| compound | symmetry | system | functional | remark | result |
|---|---|---|---|---|---|
| Pt5Ir | C2/m, #12 | - | DFT-r2SCAN | - | formation energy 0.04 eV per atom |
| BiIn2Sb | P-4m2, #115 | - | r²SCAN+rVV10 | - | formation energy -0.12 eV per atom |
| Fe2YGdO6 | Pmc21, #26 | - | DFT-r2SCAN | - | average volume per atom 11.3 A^3/atom |
| Al4CO4 | Cmc21, #36 | (010) surface plane | band alignment in G0W0 (on r²SCAN's bands) | - | IP (G0W0) 9.05 eV; G0W0 electron affinity of the most stable surface 2.78 eV |
| Zr2N | P42/mnm, #136 | (110) surface plane | the study of adsorption in HSE06+D4 (starting from r²SCAN's structures) | - | H adsorption energy (HSE06+D4) -1.30 eV; Cl adsorption energy (HSE06+D4) -3.49 eV; hydrogen adsorption energy minus chlorine adsorption energy using HSE06 with the D4 dispersion correction 2.19 eV |
| BiAg3Se4 | Cm, #8 | - | DFT-HSE06 | - | calculated smallest direct gap 0.34 eV; calculated E_g (with SOC) 0.07 eV |
| SrRhGa4Ge2 | P4/mmm | - | DFT-r2SCAN | - | shear modulus 23 GPa; Young modulus 62 GPa |
| Nb3Tc | Fm-3m | (111) surface | DFT-r2SCAN | - | surface energy σ 2.86 J/m² |
| ilmenite-type NaNbO3 | R-3 | (0001) surface | DFT (LDA) | - | surface energy σ 0.48 J/m² |
| SbN9 | P-1, #2 | (010) surface plane | r²SCAN+rVV10 | - | ionization potential 7.06 eV |
| Cr7ScSr16Sb8O48 | I4/m, #87 | - | r²SCAN+U | - | calculated band gap 2.17 eV |
| CdAg4Ge2S7 | Cc, #9 | - | DFT-r2SCAN | - | shear modulus 15 GPa; Young modulus 41 GPa |
| Ni5Ge2 | P63cm, #185 | Al_{i} center | DFT-r2SCAN | - | voltage for inserting one aluminum atom 0.20 V; relaxation volume Ω_rel of an interstitial aluminum atom 11.2 Å^3; M_tot(host cell + one Al atom) − M_tot(host cell) 0.00 μ_B |
| B2 AuSc | - | neutral v_{Au} center | r²SCAN with the RPA's correction | - | vacancy formation energy for the most electronegative species with RPA correction 2.20 eV |
| Sn2Ca5As6 | Pbam, #55 | H_{i} center | the study of a defect (r²SCAN+rVV10, against HSE06's band edges) | - | defect formation energy for a midgap Fermi level, minimized over the allowed atomic chemical potentials 1.16 eV |
| Sc4FeAl3 | Im-3m | - | DFT-r2SCAN | - | average vacancy-set energy 1.40 eV |
| AuAgCl4 | C2/c, #15 | (11-2) surface plane | r²SCAN+D4 | perhaps lowered by a distortion | surface energy σ 0.21 J/m² |
| chalcopyrite CuGaTe2 | I-42d | - | DFT-HSE06 | - | HSE06 hole complexity factor 1.3; minimum effective mass of holes over all directions at the HSE06 level 0.38 m0; largest principal hole effective mass (HSE06) 0.40 m0; HSE06 minimum direct VB1–VB2 splitting near the VBM 0.02 eV; assured N_v*K* for holes (HSE06) 1.3; assured hole density-of-states effective mass (HSE06) 0.48 m0 |
| RuRh | Pmma | - | DFT-r2SCAN | - | mass per unit volume 12.46 g/cm³; decomposition energy ΔE_d (compound minus competing phases) 38 meV atom⁻¹; cohesive energy 5.84 eV per atom; density of states at the Fermi level 1.08 per eV per atom |
| Ga5As3Te3 | Pmm2, #25 | - | DFT-HSE06 | - | HSE06 hole complexity factor 1.8; minimum effective mass of holes over all directions at the HSE06 level 0.18 m0; largest principal hole effective mass (HSE06) 24.27 m0; HSE06 minimum direct VB1–VB2 splitting near the VBM 0.82 eV; assured N_v*K* for holes (HSE06) 1.8; assured hole density-of-states effective mass (HSE06) 0.65 m0 |
| PtFeSr4O8 | Cmmm, #65 | - | DFT-r2SCAN | - | largest local moment 3.06 μ_B; magnetic polarization J 0.00 T; energy gain of the FM state over the most stable alternative spin configuration -2 meV per magnetic atom |
| B2 RhHf | - | (210) surface plane | r²SCAN+rVV10 | - | surface energy σ 2.22 J/m² |
| CdAg2SiS4 | I-42m, #121 | - | r²SCAN+rVV10 | - | shear modulus 15 GPa; Young modulus 43 GPa |
| In2ZnGeN4 | I-42m, #121 | - | an optimally tuned hybrid (PBE-based, with a spin-orbit correction) | - | calculated difference between the minimum direct gap and the fundamental gap with the optimally tuned hybrid functional 0.00 eV |